compound & symmetry & functional & remark & relative energy E_rel (reference: Cmc21 structure) [meV per atom] \\
\hline
SnO & Pmn21 & MACE-MPA-0 (machine-learned potential) & doubtful: it includes the strain energy of another functional's geometry & -43.78 \\